Within DFT-PBE, MnPdNiAl in P4mm is found to have a net moment of 1.06 μB per atom. The (100) surface of Li2Sr2CTe in Pmn21 (8.2 Å film) was studied in PBE+D3(BJ), where its ionization potential equals 1.63 eV. Within DFT-PBE, the HfZrC2(110) surface in #123 (9.3 Å thick layer) is found to have a work function of 4.14 eV. Within PET-OMat-S (machine-learned potential), a neutral Sn-on-Pt antisite in SnPt2Se6 in #164 (36-atom simulation cell, with respect to the elemental phases) (remark: doubtful: it includes the strain energy of another functional's geometry) is found to have a defect formation energy of 0.34 eV. Within r²SCAN+rVV10, a two-dimensional structure of alpha-TiBr3 (thickness 1 layer) is found to have a calculated band gap of 0.49 eV. A neutral P vacancy defect in NbP in #109 (36-atom supercell, P-rich conditions) was studied in PET-MAD-S 1.6 (machine-learned potential), where its defect formation energy equals 3.85 eV. Within PET-OMat-S (machine-learned potential), Lu replacing Ca in Ca3NbO4 in #221 (site fraction 1/12) is found to have a substitution energy of -0.47 eV. alpha-GeSe was studied in DFT (LDA), where its energy of formation equals -0.21 eV per atom. Experimentally, it has a formation enthalpy of -50.3 kJ/mol (298.15 K). Within PBE+D3(BJ), a neutral Ta vacancy defect (site 2 of 2) in Ta3NbSe8 in #187 (36-atom simulation cell, with respect to the elemental phases) is found to have a defect formation energy of 4.33 eV. Within DFT-PBEsol, a neutral Si vacancy defect (site 1 of 2) in HfZrSi2O8 in #119 (36-atom simulation cell, with respect to the elemental phases) (remark: doubtful: it includes the strain energy of another functional's geometry) is found to have a defect formation energy of 15.21 eV. the Mg5S3Te2(100) surface in #119 (6.4 Å thick layer) was studied in DFT-HSE06, where its calculated smallest direct gap equals 2.746 eV. the CsBaI3(010) surface in #62 (10.5 Å thick layer) was studied in DFT-r2SCAN, where its mean distance to the nearest neighbour equals 3.466 Å, its distance between the film's outermost nuclei equals 9.001 Å and its shortest distance between two atoms equals 3.305 Å.